## a-InGaZnO4 at a low density of 4.75 g/cm³, In atom (neighbours O at 2.02, 2.15, 2.17, 2.22 and 2.45 Å; H at 2.08 Å; nearest metal Ga at 2.97 Å; 2.08 Å from the defect) at interstitial H (charge 0; as H on metal; nearest metals Zn at 1.6 Å, In at 2.1 Å, Zn at 3.2 Å, In at 3.5 Å and Ga at 3.6 Å)
LAK on r2SCAN geometries results
remark: a learned potential made the glass; the structure isn't a minimum in HSE06; this form is never the stable one in HSE06
s-like net spin within the atom's PAW radius: -0.008 electrons
p-projected spin density integrated over the atomic PAW sphere: 0.000 electrons
spin-up minus spin-down d occupation in the atom's PAW sphere: 0.015 electrons